Computed values

| compound | space group | system | functional | remark | result |
|---|---|---|---|---|---|
| amorphous In-Ga-Zn oxide (In:Ga:Zn = 2:1:3) | - | O atom (bonded to 3 In and 1 Zn; 3.64 Å from the defect) at an O vacancy (charge 0; the missing O was bonded to 1 In, 2 Ga and 1 Zn; nearest metals Ga at 1.5 Å, In at 1.9 Å, Zn at 2.0 Å, Ga at 2.4 Å and In at 3.2 Å) | HSE06 on r2SCAN geometries | such values missed their lab check; a learned potential made the glass | NQCC C_Q for ¹⁷O 3.10 MHz |
| amorphous SiO2 with 4.1 OH per nm² | - | reaction [CHO2]* + Hf(NMe2)4 → NMe2* + [CHO2]Hf(NMe2)3 (Hf(NMe2)4 = tetrakis(dimethylamido)hafnium) at a full inhibitor layer of HCOOH (bound by HCOOH + OH* → CHO2* + H2O; 4.1 per nm²), 1.45 nm² cell, gas at 10 Pa | transition-state theory on ωB97M-V//r2SCAN+rVV10 | not checked against measurements; an unconfirmed saddle; one patch of a glass that a learned potential made; the slab has a lower form; with estimated vibrations | log10 k_fwd (k_fwd in s⁻¹, adsorbed reactant) at 250 °C 2.1 |
| Lu-substituted AlN in the layered hexagonal phase, kept flat, with Lu at 33.3% cation-site occupancy | - | clamped to the wurtzite phase's (0001) plane at -3% biaxial strain, one quasi-random Al32Lu16N48 cell | r2SCAN+rVV10 | not checked against measurements | film energy relative to the wurtzite-type film 531.3 meV per formula unit |
| fluorinated α-Al2O3 (0001) surface with an F coverage of 15.3 nm⁻² | - | ligand transfer F* + HCOOH → HCOO* + HF, which hands HCOO to a top Al atom (originally bonded to 3 O and 3 F), 1.37 nm² cell | rev-vdW-DF2//r2SCAN+rVV10 | not checked against measurements | adsorption energy of the reactant in the initial state, negative when bound -0.21 eV |
| CCHCHCC(C)O adsorbed on Ir(111) | - | - | r2SCAN+rVV10//rev-vdW-DF2 | the same calculation in rev-vdW-DF2 missed its lab check | ΔEf (vs. CH4(g), H2O(g), H2(g)) 7.82 eV |
| amorphous HfO2 with 6.7 OH per nm² | - | reaction O-[C3H9Si]* + Hf(NMe2)4 → O-Hf(NMe2)3* + [C3H9Si]NMe2 (Hf(NMe2)4 = tetrakis(dimethylamido)hafnium) at a full inhibitor layer of (diethylamino)trimethylsilane (bound by SiMe3(NEt2) + H* → SiC3H9* + C4H11N; 2.5 per nm²), 1.19 nm² cell | ωB97M-V//r2SCAN+rVV10 | not checked against measurements; one patch of a glass that a learned potential made; other bonds change too | ΔE, separated reactants → adsorbed products -0.44 eV; reaction energy from the separated reactants to the separated products -0.17 eV |
| solid Ga(C4H11N)(Me)Cl2 (C4H11N has SMILES CC(C)(C)N) | - | molecular crystal, space group P212121, 4 formula units per primitive cell, hypothetical packing copied from the Al analogue | rev-vdW-DF2 | this method missed its lab check on differences between like compounds; probably too high, as the crystal has no thermal expansion or disorder | entropy change from crystal to vapour at 298 K and a pressure of 1 bar 216 J/(mol K) |
| five-coordinate site of α-AlF3(01-12) | - | reaction AlCl2* + F* → Al vacancy + AlFCl2(g) at a top Al atom (originally bonded to 5 F), 1.92 nm² cell | r2SCAN+rVV10 | not checked against measurements; a state may be metastable | desorption energy (E_des) of the etch product 4.61 eV |
| the gas-phase ion-pair formation e⁻ + Ga(C5Me5)Me2 → Ga(C5Me5)Me⁺ + CH3⁻ + e⁻ | - | - | r2SCAN-D4//ωB97X-D3(BJ) | not checked against measurements | thermochemical onset at 0 K 7.87 eV |
| LaAlO3 glass | - | reaction La-O + NH3 → La-NH2 + H-O of one molecule with one La-O bond, at one 2.28 Å bond picked for a low transition state, with the attacked La bonded to 6 O, and the leaving O to 3 La at angles of 103° and 114° to the bond | PBE0-D3(BJ) on r2SCAN+rVV10 geometries | barely checked against measurements; a learned potential made the glass; other bonds change too; probably about 0.2 eV too low, to judge by coupled cluster on molecules; the search is unsure in glasses with a metal; the attacked bond doesn't fully break | reaction barrier measured from the free molecule and the empty glass -0.44 eV; activation barrier ΔE‡ referenced to the molecule's most stable precursor state at the bond 0.56 eV |
| bare TiN(100) | - | F atom (in C5H2F5O2; bonded to C; one of 4 alike) of reacted hexafluoroacetylacetone (enol) (split into C5H2F5O2 (on Ti) and F (on Ti)), coverage 0.86 per nm² | RPBE ΔSCF on r2SCAN+rVV10 geometries | not checked against measurements; other products may be lower | core-level F 1s binding-energy shift (relative to F bonded to C in gaseous Hhfac, 1.32 Å from its heavy neighbour, after adding the adsorbate-free surface's work function) -2.74 eV |
| amorphous InGaZnO4 of low density (5.53 g/cm³) | - | Zn atom (bonded to 4 O; 3.58 Å from the defect) at interstitial H (charge -1; as a hydroxyl; nearest metals Zn at 2.5 Å, Zn at 2.5 Å, In at 2.6 Å, Ga at 2.7 Å and Ga at 2.9 Å) | HSE06 on r2SCAN geometries | such values missed their lab check; a learned potential made the glass; metals trap two of the electrons, and in HSE06 such forms are almost never as stable as charge +1; the sign means little, as η is near 1 | C_Q (e²qQ/h) of ⁶⁷Zn -18.4 MHz |
| amorphous oxide with a metal composition of In:Ga:Zn = 2:1:2 | - | O atom (bonded to 3 In; 3.22 Å from the defect) at interstitial H (charge +1; as a hydroxyl; nearest metals Ga at 2.3 Å, Ga at 2.3 Å, Zn at 2.7 Å, In at 2.8 Å and Zn at 3.0 Å) | r2SCAN meta-GGA | such values missed their lab check; a learned potential made the glass; the sign means little, as η is near 1 | NQCC C_Q for ¹⁷O 4.05 MHz; electric field gradient asymmetry parameter 0.93 |
| silicon-I | - | vacancy next to substitutional B (VSi–BSi), net spin 1 μB at charge 0 and 2 μB at charge -1 | r2SCAN meta-GGA | the spin is unsure; the carrier changes its orbital on the way; from an extrapolated curve; such barriers missed their lab check, and real ones can be far lower | classical barrier for electron capture at charge state 0 (configuration-coordinate diagram) 0.01 eV; classical thermal barrier for hole capture from the 1D configuration-coordinate model, starting charge state -1 0.35 eV |
| wurtzite AlN | P63mc | Ta on Al's site, charge +2 | r2SCAN meta-GGA | such values missed their lab check | ΔEB(N 1s) relative to the perfect crystal (initial state, mean of 3 atoms 1.9 Å from the defect centre) 2.05 eV; initial-state N 1s core-level shift ΔEB with respect to the perfect crystal for the atom at 2.0 Å from the defect centre 2.19 eV; initial-state N 1s core-level shift ΔEB with respect to the perfect crystal for the atom at 2.9 Å from the defect centre 1.34 eV |
| wurtzite AlN with 16.7% Mg and 16.7% Hf on the cation sublattice | - | (0001) film at -3% biaxial strain, one quasi-random Al32Mg8Hf8N48 cell | r2SCAN+rVV10 | not checked against measurements | κ⊥ (static, perpendicular to c, fixed strain) 8.71; static dielectric constant along c at fixed strain 10.64 |
| Si(OH)3-SiH2OH + HO2⁻ reaction in water (Si–Si bond oxidation, silicon cluster model) | - | 3 further explicit waters, etchant at 1 mol/L, an alternative to the lowest path found, multistep oxidation | LC-ωPBE-D3(BJ)/SMD//B3LYP-D4 | this method missed its lab check | overall free-energy barrier ΔG‡ (25 °C, largest climb from the reactants or any earlier minimum) 47.3 kJ/mol |
| Ti-doped β-Ga2O3 (C2/m, 4.17% of Ga sites substituted, 1.6×10²¹ cm⁻³) | - | periodic array of neutral dopants, site beside 6 O, at the undoped r2SCAN lattice, site symmetry m, no spin-orbit coupling | LAK on r2SCAN geometries | not checked against measurements; dopant states pin the Fermi level, so the carrier count is an estimate | mean energy of the lowest majority-spin Ti d level in the conduction band (above the valence band edge) 3.49 eV; bottom of the lowest majority-spin Ti d level in the conduction band (above the valence band edge) 3.45 eV; top of the lowest majority-spin Ti d level in the conduction band (above the valence band edge) 3.51 eV; electron filling of the lowest-lying majority-spin titanium d level within the conduction band 97 %; share on Ti of the lowest majority-spin Ti d level in the conduction band 88 % |
| a-SiCN:H with 39 at.% H (modeled as Si36N22C28H54) | - | one NH3 molecule, at one cell's bottleneck, centred 1.84 Å from the nearest atom of the undisturbed glass, closest contact H to H 1.97 Å | r2SCAN on r2SCAN+rVV10 geometries | not checked against measurements; the glass is a bond-switching model | energy barrier for permeation from the gas phase to the highest saddle point on the most favourable path through the glass 0.19 eV; diffusion barrier (highest point on the lowest-barrier path through the glass, relative to the lowest-energy site) 0.45 eV |
| aqueous cleavage of the Ti-N bond of Ti(OOH)(OH)2-NHTi(OH)3 (a cluster model of titanium nitride in peroxide) by HO2⁻ (keeping its O-O bond) | - | 3 further explicit waters, etchant at 1 mol/L, a path on which the metal first binds the new group | ωB97M-V/C-PCM//B3LYP-D4 | this method missed its lab check; no saddle was found, so a constrained structure stands in for it; includes the metal's uptake of water; the metal may hold too few waters; forms with a further bridge, which can be much lower, were left out | Gibbs free energy of the first transition state (Ti-O bond formation) relative to the separated reactants at 25 °C -37.6 kJ/mol |
| a-GaZnO (Ga:Zn = 1:1) | - | O atom (bonded to 2 Ga and 1 Zn at 1.85 to 2.03 Å), defect-free, quenched sample 1 | r2SCAN meta-GGA | such values missed their lab check; a learned potential made the glass | NQCC C_Q for ¹⁷O 6.65 MHz; electric field gradient asymmetry parameter 0.37 |
| wurtzite GaN with Mg on 25% of the cation sites and Ti on 25% of the cation sites | - | stress-free, one quasi-random Ga24Mg12Ti12N48 cell, uniform polarization reversal through the layered hexagonal structure | HSE06 on r2SCAN+rVV10 geometries | - | computed band-gap energy (at the transition state) 2.1 eV |
| monoclinic (P21/c) ZrO2 with Al on 6.25% of the cation sites, compensating vacancies on 1.56% of the O sites and uncompensated vacancies on 1.56% of the O sites | - | stress-free, one quasi-random Zr30Al2O62 cell | HSE06 on r2SCAN+rVV10 geometries | not checked against measurements | relative energy with respect to the ferroelectric Pca2_1 phase -41.7 meV per formula unit |
| a-InZnO (In:Zn = 2:1) | - | O atom (bonded to 4 In; 2.91 Å from the defect) at an O vacancy (charge +2; the missing O was bonded to 3 In and 1 Zn; nearest metals In at 2.1 Å, In at 2.2 Å, Zn at 2.3 Å, In at 2.7 Å and Zn at 3.2 Å) | HSE06 on r2SCAN geometries | such values missed their lab check; a learned potential made the glass; includes a lasting rearrangement of the glass; the sign means little, as η is near 1 | NQCC C_Q for ¹⁷O -1.39 MHz |
| isolated slab with 8 metal-atom layers built from bulk ferroelectric Pca21 Hf0.5Zr0.5O2 in the (101) orientation | - | polar axis c, Hf and Zr in alternate planes, with 3 H2O taken up on each face and 1 × (H⁺ taken off on the positive face and H⁺ added on the negative face) per 37 Å² cell | r2SCAN on r2SCAN+rVV10 geometries | not checked against measurements | surface formation energy (mean of both faces, relative to the crystal and free H2O at 0 K) -0.1 J/m²; excess energy over the bulk monoclinic (P21/c) polymorph and free H2O molecules at 0 K 12.2 meV per cation; ΔE_bulk of the parent phase relative to the m-phase (P21/c) 54.6 meV per cation; H2O uptake energy per cell with respect to the clean slab (negative values favor uptake) -9.641 eV |
| wurtzite Al0.75Sc0.25N with Gd on 8.33% of the cation sites | - | stress-free, one quasi-random Al32Sc12Gd4N48 cell, lowest unconstrained path found for polarization reversal in 48 formula units | DFT-LDA | not checked against measurements | ferroelectric switching barrier 63.8 meV per formula unit |
| (CH3)3CNH adsorbed on Mo(111) | - | - | rev-vdW-DF2 | - | q_ads (Bader) -0.57 e; ΔΦ (after minus before adsorption) at one adsorbate per 1.2 nm² -0.63 eV; highest adsorbate normal-mode frequency (harmonic approximation) 3219 cm-1 |
| gas-phase dissociative ionization e⁻ + GaH2Et → GaH2 + C2H5⁺ + 2 e⁻ | - | - | ωB97M-V//ωB97X-D3(BJ) | not checked against measurements | thermochemical onset at 0 K 10.99 eV |
| reactant complex of the gas-phase ligand exchange Ru(Me-amd)2(CO)2 + BH3 → RuH(Me-amd)(CO)2 + BH2N(C(CH3)(NCH3))(CH3) | - | singlet; Me-amd: N,N'-dimethylacetamidinate | PBE0-D3(BJ)//ωB97X-D3(BJ) | not checked against measurements | ΔH(298 K) relative to separated reactants -129.0 kJ/mol |
| a-InGaO (In:Ga = 3:1) | - | In atom (neighbours O at 2.12, 2.13, 2.22, 2.27 and 2.44 Å; H at 1.88 Å; nearest metal In at 3.14 Å; 1.88 Å from the defect) at an O vacancy holding one H (charge +1; as H on metal; the missing O was bonded to 4 In; nearest metals In at 2.0 Å, In at 2.4 Å, In at 2.5 Å, In at 2.6 Å and In at 3.2 Å) | LAK ΔSCF on r2SCAN geometries | not checked against measurements; a learned potential made the glass; without the cell's charged background, about 0.2 eV higher per unit of positive charge | core-electron binding energy shift ΔCEBE of In 3d from the In mean in the defect-free film 0.18 eV |
| wurtzite GaN | P63mc | Fe on Ga's site next to a vacancy of N, charge +1, spin 5/2, about Cs symmetry, nucleus: Ga with 4 N at 1.94 to 1.97 Å, 3.18 Å from the atom with the most spin, mean of 2 alike | PBEsol on HSE06 geometries | - | ⁶⁹Ga nuclear quadrupole coupling eQV_zz/h 7.93 MHz; spin-up minus spin-down electron count in the atom's Voronoi cell 0.014 electrons |
| perovskite (SrTiO3)_4 cell with 1 O missing and Na occupying 2 of the Sr positions | - | lowest arrangement found, stress-free, space group Cm, pseudocubic axes a ≤ b ≤ c | DFT (PBEsol) | not checked against measurements | lattice parameter along the a axis 3.726 Å; lattice parameter b 3.925 Å; c-axis lattice constant 4.033 Å; volume per f.u. 58.92 Å^3; average cation–anion–cation bond angle between linked octahedra 157.2 degrees; largest deviation of α, β or γ from 90° 2.7 degrees |